{"formula": "BaGeV2O8", "sg": "P-3m1", "xc": "TASK", "remark": "doubtful", "reciprocal of the direction-averaged inverse hole effective mass [m_0]": 2.018}
{"formula": "trigonal Sn3NbS3Se5", "sg": "P3m1, No. 156", "xc": "r2SCAN+rVV10", "V/N [Å^3/atom]": 24.1}